DFT results

* SnPtSe4 in P2/m: DFT (PBE) (remark: doubtful: it includes the strain energy of another functional's geometry) formation energy from the elements -0.35 eV atom⁻¹